First-principles data

| crystal | case | theory | carbon–bromine distance [Å] | carbon–iodine distance (centre to ligand) [Å] | Br–C–I angle [degrees] | angle subtended at C by two I atoms [degrees] |
|---|---|---|---|---|---|---|
| gaseous CBrI2 | name: bromodiiodomethyl radical | ωB97X-D3(BJ) | 1.851 | 2.039 | 119 | 120 |